NiPd2Sn4 (space group Cm) / DFT-r2SCAN / volume: 19.7 Å³/atom